| Formula | Symmetry | System | Functional | Remark | Result |
|---|---|---|---|---|---|
| Ca<sub>2</sub>Si(001)/Li<sub>2</sub>Te(111) heterostructure | - | - | r²SCAN+rVV10 with HSE06 band edges | - | valence offset (film less substrate) 1.76 eV; conduction offset (film less substrate) -0.488 eV |
| R-3m GeSb2Te4(0001) on Immm CsO(010) | - | - | r²SCAN+rVV10 with HSE06 band edges | - | valence offset (film less substrate) 0.356 eV; conduction offset (film less substrate) -2.64 eV |
| BaZnF<sub>4</sub>(010)/ZnSnAs<sub>2</sub>(110) heterostructure | - | - | r²SCAN+rVV10 with HSE06 band edges | - | valence offset (film less substrate) -5.04 eV; conduction offset (film less substrate) 1.48 eV |
| C2/c BiVO4(010) on R-3m GeSb2Te4(0001) | - | - | r²SCAN+rVV10 | - | work of separation 0.327 J/m²; shortest distance across 3.10 Å; interface dipole 0.449 eV |
| WSSe on BiOBr | - | - | r²SCAN+rVV10 with HSE06 band edges | this method failed a lab check: barrier for holes | hole barrier from the lower sheet into the upper -2.70 eV |
| YSi/BAs(001) Schottky contact | - | - | r2SCAN | - | interface energy 0.181 J/m² |
| MgI<sub>2</sub>/PtSTe heterobilayer | - | - | HSE06 with r²SCAN's spin-orbit shift | - | calculated lower sheet's gap 1.23 eV; calculated upper sheet's gap 4.25 eV |
| ZrAl<sub>3</sub>(101)/InGaZnO<sub>4</sub>(11-20) stack | - | - | r²SCAN+rVV10 | this method failed a lab check: work of separation | work of separation 2.34 J/m² |
| P63/mmc NbSe2(0001) on P-3m1 CaZn2P2(0001) | - | - | r²SCAN+rVV10 | this method failed a lab check: work of separation | work of separation 0.546 J/m² |
| Rh(111)/KNdTe<sub>2</sub>(0001) stack | - | - | r²SCAN+rVV10 with HSE06 band edges | this method failed a lab check: a barrier's change between two metals on one substrate; 4f levels left out | electron barrier 1.76 eV; hole barrier -0.174 eV |
| CdTe(110)/CdAs<sub>2</sub>O<sub>6</sub>(10-11) heterostructure | - | - | r²SCAN+rVV10 with HSE06 band edges | - | valence offset (film less substrate) 3.32 eV; conduction offset (film less substrate) 0.386 eV |
| Im-3m Li(100) on Fm-3m VH2(111) | - | - | r²SCAN+rVV10 | - | work of separation 1.26 J/m²; shortest distance across 2.09 Å; contact potential -1.59 eV |
| hexagonal La(0001)/BAs(111)A stack, coincidence cell 3 | - | - | r²SCAN+rVV10 | - | shortest distance across 2.66 Å; interface dipole -1.50 eV |
| GeSb<sub>2</sub>Te<sub>4</sub>(0001)/CaHBr(001) heterostructure | - | - | r²SCAN+rVV10 with HSE06 band edges | - | valence offset (film less substrate) 2.70 eV; conduction offset (film less substrate) -2.23 eV |
| AlOCl/GeS heterobilayer | - | - | r²SCAN+rVV10 with HSE06 band edges | this method failed a lab check: barrier for holes | hole barrier from the lower sheet into the upper 3.41 eV |
| TmTl(100)/ZnGa<sub>2</sub>O<sub>4</sub>(100) stack | - | - | r²SCAN+rVV10 with HSE06 band edges | this method failed a lab check: a barrier's change between two metals on one substrate; 4f levels left out | electron barrier 0.509 eV; hole barrier 3.91 eV |
| MoP<sub>2</sub>(010)/TiN(100) stack | - | - | r²SCAN+rVV10 | - | work of separation 1.12 J/m²; shortest distance across 2.49 Å; contact potential 2.11 eV |
| Fm-3m Ca(100) on I4/mmm Ba2SnO4(001) | - | - | r²SCAN+rVV10 | this method failed a lab check: work of separation | work of separation 0.630 J/m² |
| Bi<sub>2</sub>Se<sub>3</sub> bilayer | - | - | r²SCAN+rVV10 | - | normal stiffness 39.1 GPa/nm; shear stiffness 17.7 GPa/nm; gap between the layers' outermost nuclei 2.81 Å |
| Aem2 Bi2TeO5(100) on F-43m GaAs(100), fit 2 | - | - | r²SCAN+rVV10 | - | work of separation 0.635 J/m²; shortest distance across 1.95 Å; interface dipole -1.18 eV |
| Ag(111) deposited on Sr-terminated SrHfO<sub>3</sub>(010) (orthorhombic perovskite type) | - | - | r²SCAN+rVV10 with HSE06 band edges | - | electron barrier 3.13 eV |
| KSnAs(10-10)/SrS(100) heterostructure | - | - | r²SCAN+rVV10 with HSE06 band edges | - | valence offset (film less substrate) 2.71 eV; conduction offset (film less substrate) 0.154 eV |
| SnO<sub>2</sub>(100)/Ag<sub>2</sub>SO<sub>4</sub>(011) heterostructure | - | - | r²SCAN+rVV10 with HSE06 band edges | - | valence offset (film less substrate) -0.300 eV; conduction offset (film less substrate) -0.610 eV |
| O<sub>8</sub>SnTi<sub>3</sub> | Cmmm, No. 65 | (100) surface plane | r2SCAN | - | ionization energy 7.67 eV |
| ZrSiO<sub>4</sub>(110)/CaSe(100) stack | - | - | r²SCAN+rVV10 | - | work of separation 0.544 J/m²; shortest distance across 2.29 Å; interface dipole 0.491 eV |
| Bi<sub>3</sub>Se<sub>4</sub>(0001)/TmAu(111) stack | - | - | r²SCAN+rVV10 | - | work of separation 2.84 J/m²; shortest distance across 2.72 Å; contact potential 1.95 eV |
| Ag(100)/LaP(100) stack, coincidence cell 2 | - | - | r²SCAN+rVV10 | - | shortest distance across 2.96 Å; interface dipole 0.964 eV |
| Ni<sub>2</sub>B(110)/MnPt(110) stack | - | - | r²SCAN+rVV10 | - | work of separation 3.96 J/m²; shortest distance across 2.21 Å; contact potential 0.698 eV |
| Cr<sub>2</sub>AlC(10-10)/AgCd<sub>2</sub>GaS<sub>4</sub>(010) stack | - | - | r²SCAN+rVV10 | this method failed a lab check: work of separation | work of separation 0.875 J/m² |
| C2/m Nb6C5(11-1) on P-31m SrSb2O6(11-20) | - | - | r²SCAN+rVV10 | - | shortest distance across 2.05 Å; interface dipole -1.09 eV |
| ScAlN<sub>2</sub>(110) [wurtzite (10-10)]/HgF<sub>2</sub>(110) stack, coincidence cell 2 | - | - | r²SCAN+rVV10 | - | work of separation 2.43 J/m²; shortest distance across 1.74 Å; interface dipole -1.27 eV |
| Mo(110) deposited on HfO<sub>2</sub>(001) (tetragonal zirconia structure) | - | - | r²SCAN+rVV10 with HSE06 band edges | - | electron barrier 2.04 eV |